First-principles data

- Rb2AuAgS2 (C2/m): mTASK (remark: doubtful) mh* (harmonic average over directions) 0.550 m0
- AuRb5O2Te (P4/mmm, no. 123): PBEsol (remark: doubtful) mh* (harmonic average over directions) 1.971 m0
- RhAuS2 (R-3m, no. 166): r2SCAN mh* (harmonic average over directions) 0.817 m0
- MgCaSe2 (C2/m, no. 12): LDA mh* (harmonic average over directions) 0.374 m0
- MgSiS3 (R-3): rVV10 mh* (harmonic average over directions) 0.730 m0, GH 40.49 GPa, Young's modulus E in the Hill approximation 103.6 GPa, c11 150.7 GPa, c12 60.80 GPa
- ZnHgMg2S4 (R3m, no. 160): PBEsol mh* (harmonic average over directions) 0.408 m0, GH 19.42 GPa, Young's modulus E in the Hill approximation 52.74 GPa, c11 92.05 GPa, c12 46.20 GPa
- SnGa2MgO6 (P-3m1, no. 164): LDA mh* (harmonic average over directions) 0.942 m0
- K3RbAg2Bi2 (Pm): TASK mh* (harmonic average over directions) 2.188 m0
- Ca3SrSe8 (P2, no. 3): AM05 (remark: doubtful: the gap is so narrow that the bands may be inverted) mh* (harmonic average over directions) 0.551 m0
- Pb2ZnSeTe2 (I-4m2): LDA (remark: doubtful: the gap is so narrow that the bands may be inverted) mh* (harmonic average over directions) 0.433 m0
- Be2MgSe3 (Cc, no. 9): PBEsol mh* (harmonic average over directions) 0.454 m0, GH 32.61 GPa, Young's modulus E in the Hill approximation 84.03 GPa, ν (Hill average) 0.288, longitudinal wave velocity of the polycrystalline aggregate 5.273 km s⁻¹, polycrystalline transverse sound velocity 2.875 km s⁻¹
- Ga3InP2Sb2 (P-4m2, no. 115): r2SCAN mh* (harmonic average over directions) 0.095 m0
- AlAuS2 (Pccm, no. 49): r2SCAN+D4 mh* (harmonic average over directions) 0.315 m0, ΔE (vs. R-3m phase) 58.64 meV/atom
- SnHf2SiO8 (Cmm2, no. 35): PBEsol mh* (harmonic average over directions) 2.023 m0, GH 113.8 GPa, Young's modulus E in the Hill approximation 292.3 GPa, ν (Hill average) 0.284, longitudinal wave velocity of the polycrystalline aggregate 6.939 km s⁻¹
- Al2Ga2InSb5 (Cm, no. 8): r2SCAN+rVV10+SOC mh* (harmonic average over directions) 0.092 m0
- TlLiCd3O4 (Cm): TASK (remark: doubtful) mh* (harmonic average over directions) 1.159 m0
- TlAgGeSe4 (I-4, no. 82): r2SCAN mh* (harmonic average over directions) 0.286 m0
- Sr4SSe3 (P4/mmm): GLLB-SC mh* (harmonic average over directions) 0.580 m0
- InAl6P6As (R3m): HLE16 mh* (harmonic average over directions) 0.498 m0
- ZnMg3Ge2O8 (Cm, no. 8): PBEsol (remark: doubtful) mh* (harmonic average over directions) 2.141 m0
- KGa2F7 (Cmmm): r2SCAN (remark: doubtful) mh* (harmonic average over directions) 4.009 m0
- Ge2SSe3 (C2, no. 5): optB88-vdW (remark: doubtful) mh* (harmonic average over directions) 0.499 m0
- Fr4K2IBr5 (Cm): r2SCAN+D3(BJ) (remark: doubtful) mh* (harmonic average over directions) 2.653 m0
- MgRbCsSe2 (I-4m2, no. 119): PBEsol (remark: doubtful) mh* (harmonic average over directions) 3.096 m0